{"compound": "cubic Tl₂AgRhF₆", "space_group": "Fm3̄m, no. 225", "method": "r²SCAN", "Rh–F nearest-neighbor distance [Å]": 1.99, "Ag–F nearest-neighbor distance [Å]": 2.35, "Tl–F nearest-neighbor distance [Å]": 3.07}
{"compound": "trigonal MgMn₆Nb₄O₁₈", "space_group": "P3, no. 143", "method": "r²SCAN+U", "Nb–O nearest-neighbor distance [Å]": 1.84, "Mn–O nearest-neighbor distance [Å]": 1.86, "Mg–O nearest-neighbor distance [Å]": 2.01}
{"compound": "orthorhombic La₅Sb₄Te", "space_group": "Immm, no. 71", "method": "r²SCAN+rVV10", "La–Sb nearest-neighbor distance [Å]": 3.20, "La–Te nearest-neighbor distance [Å]": 3.26}
{"compound": "tetragonal Mg₂NiPd", "space_group": "P4/mmm, no. 123", "method": "r²SCAN", "Mg–Ni nearest-neighbor distance [Å]": 2.64, "Mg–Pd nearest-neighbor distance [Å]": 2.71}
{"compound": "rhombohedral NaCu₂PdCl₆", "space_group": "R3̄, no. 148", "method": "r²SCAN", "Cu–Cl nearest-neighbor distance [Å]": 2.20, "Pd–Cl nearest-neighbor distance [Å]": 2.48, "Na–Cl nearest-neighbor distance [Å]": 2.79}
{"compound": "rhombohedral Ra₃Tc₂O₈", "space_group": "R3̄m, no. 166", "method": "r²SCAN", "Tc–O nearest-neighbor distance [Å]": 1.81, "Ra–O nearest-neighbor distance [Å]": 2.67}
{"compound": "triclinic C₇H₂BrF₄NO", "space_group": "P1̄, no. 2", "method": "r²SCAN+rVV10", "H–O nearest-neighbor distance [Å]": 0.99, "C–H nearest-neighbor distance [Å]": 1.09, "C–N nearest-neighbor distance [Å]": 1.28, "C–F nearest-neighbor distance [Å]": 1.33, "nearest-neighbour C–C distance [Å]": 1.38, "C–Br nearest-neighbor distance [Å]": 1.86}
{"compound": "LaPd2Sn3", "space_group": "Pbcm", "method": "r²SCAN", "Pd–Sn nearest-neighbor distance [Å]": 2.65, "La–Pd nearest-neighbor distance [Å]": 3.36}